Crystal	Symmetry	Case	Functional	Mean density of states in a window of roughly ±0.2 eV centred on E<sub>F</sub> [states/eV per atom]
WMoN	P2/m	-	DFT-PBEsol	0.559
(111) L12 Zr<sub>3</sub>Al surface	-	10.1 Å thick	DFT (LDA)	1.518
CSi3	P3m1	(11-20) surface, 10.1 Å film	DFT-PBEsol	0.180
(11-20) rhombohedral Ru<sub>2</sub>N surface	R-3m	5.5 Å thick	DFT-PBE	0.846